Simulation summary

Crystal & Symmetry & expt. & Method & Remark & Result \\
\hline
AgRuF$_{7}$ & C2/c & - & r2SCAN meta-GGA & - & formation enthalpy -1.75 eV/atom \\
EuYN2 & P4/nmm & - & r2SCAN meta-GGA & - & volume 15.3 Å³/atom \\
Ca$_{5}$(O$_{2}$)$_{4}$Cl$_{2}$ & C2 & - & r2SCAN meta-GGA & - & net spin moment 0.00 μB/atom \\
Si$_{2}$H$_{5}$O(OH) & P2$_{1}$ & - & r²SCAN+D4 & - & volume 11.3 Å³/atom \\
SrCa$_{2}$Cl$_{6}$ & Immm & - & r²SCAN+rVV10 & - & computed bandgap 5.46 eV \\
SmAl₂Sn₂ & P-3m1 & - & r2SCAN meta-GGA & 4f moments left out & net spin moment 0.00 μB/atom \\
La$_{2}$O$_{2}$Cl & P4/nmm & - & r²SCAN+rVV10 & - & net spin moment 0.00 μB/atom \\
LiCoS2 & I-42d & - & r2SCAN meta-GGA & - & spin polarisation of the current along its most favourable direction 0.0 %; maximal altermagnetic spin-splitting energy 0.29 eV; average altermagnetic spin splitting 0.052 eV; altermagnetic (AM) stabilisation energy ΔE = min(E$_{non}$-AM) − min(E$_{AM}$) 40.9 meV per magnetic atom \\
Pb$_{2}$Mg$_{5}$Se$_{7}$ & R$\bar{3}$m & - & r2SCAN meta-GGA & - & formation enthalpy -1.20 eV/atom \\
Si(BO3)Cl & R-3 & - & optB86b-vdW & - & crystal density 2.02 g/cc \\
B-type Sc$_{2}$O$_{3}$ & - & - & HSE06 hybrid DFT & - & net spin moment 0.00 μB/atom \\
Sm2Rh3Ga & R-3m & - & the free ion's multiplets & - & effective magnetic moment of the free f ion at 300 K 1.6 μB \\
Rb$_{2}$ZrF$_{6}$ & P$\bar{3}$m1 & - & HSE06 hybrid DFT & - & computed bandgap 9.12 eV \\
Mn2GeN4 & Fd-3m & - & r2SCAN meta-GGA & - & crystal density 5.91 g/cc; decomposition energy (negative if stable) -13 meV atom⁻¹; crystal binding energy relative to isolated atoms 4.63 eV/atom \\
NaBiMo2O8 & I-4 & - & r²SCANh & - & formation enthalpy -2.01 eV/atom \\
FePd$_{3}$ & P6$_{3}$/mmc & FePd3 (Cu3Au type (L1_2), Pm-3m): saturation moment per atom = 0.975 μB & r2SCAN meta-GGA & - & net spin moment 1.07 μB/atom \\